First-principles data

[r2SCAN meta-GGA] ordered Ga0.8Al0.2As (I-4, tetragonal), under biaxial strain of +1.5% in the (001) plane, other dimensions fixed: CBM effective mass = 0.06 m₀
[DFT (PBEsol)] Hf2GeSiO8 (I-4), +1% biaxial strain in the (001) plane: CBM effective mass = 1.23 m₀
[r²SCAN+D3(BJ)] C6H8N2O2 (P2_1/c, monoclinic), +1.2% equibiaxial strain in (001) (remark: doubtful: the cell may not be fully relaxed): CBM effective mass = 2.64 m₀
[r²SCAN+rVV10] MnCdS2 (P-4m2, tetragonal) (remark: not the ground state): CBM effective mass = 0.23 m₀
[r2SCAN meta-GGA] BaIn2O4 (P2_1/m, monoclinic), +0.8% equibiaxial strain in (100): CBM effective mass = 0.33 m₀
[GFN1-xTB (tight binding)] pyrite-type SiN2, +2.4% equibiaxial strain in (001) (remark: doubtful): CBM effective mass = 1.91 m₀
[TM] ordered In0.4Al0.6N (C2/m, monoclinic), -1% equibiaxial strain in (001): CBM effective mass = 0.23 m₀
[DFT (PBEsol)] CaLi4P2 (R-3m, rhombohedral): CBM effective mass = 0.42 m₀
[rVV10] C7H4Br2O (P2_1/m, monoclinic): CBM effective mass = 4.16 m₀
[r2SCAN meta-GGA] RaMgSbH (P3m1), on the lattice of RaMgAsH: CBM effective mass = 0.32 m₀
[GLLB-SC] NaBrF2 (R-3m, rhombohedral), under an applied pressure of 10 GPa (remark: doubtful: the differences between the cells may be largely numerical noise or rounding): CBM effective mass = 1.26 m₀
[rVV10] CSe2 (P4_2/mnm, tetragonal) (remark: doubtful): CBM effective mass = 0.80 m₀
[HLE17] Na2H2Te (C2/c, monoclinic) (remark: doubtful): CBM effective mass = 0.39 m₀
[DFT (PBEsol)] BaRhO6Br (P312, trigonal) (remark: doubtful: two programs disagree under PBEsol): CBM effective mass = 2.69 m₀
[DFT (PBEsol)] SnGeSTe (Pm), +1.5% uniaxial strain along [010]: CBM effective mass = 0.28 m₀
[DFT (PBEsol)] ordered In0.8Al0.2P0.8Sb0.2 (Imm2, orthorhombic) (remark: doubtful: the gap is so narrow that the bands may be inverted): CBM effective mass = 0.05 m₀
[HSE06 hybrid DFT] ordered Mg0.5Hg0.25Zn0.25S (I-42m, tetragonal): CBM effective mass = 0.22 m₀
[r2SCAN meta-GGA] SrCu2O2 (I4_1/amd, tetragonal), -1% equibiaxial strain in (001): CBM effective mass = 0.32 m₀
[GFN1-xTB (tight binding)] W2MoSe6 (P-6m2), +1.5% biaxial strain in the (0001) plane (remark: doubtful: it relaxed to a cell whose proportions differ from the given one's by over 8%): CBM effective mass = 0.96 m₀
[r2SCAN meta-GGA] K2AgAuSe2 (C2/m, monoclinic) (remark: doubtful: the result may have an error that comes from the set-up or the analysis): CBM effective mass = 0.65 m₀
[HSE06 hybrid DFT] ordered Mg0.25Cd0.25Zn0.5S (I-42m, tetragonal), +2.25% equibiaxial strain in (001): CBM effective mass = 0.21 m₀
[DFT (PBEsol)] BaPb2Hf3O9 (Cmmm): CBM effective mass = 0.55 m₀
[rev-vdW-DF2] InGaAlTe3 (Cm, monoclinic), +0.8% equibiaxial strain in (001): CBM effective mass = 0.22 m₀
[r2SCAN meta-GGA] KSbSeTe (R3m, rhombohedral): CBM effective mass = 0.18 m₀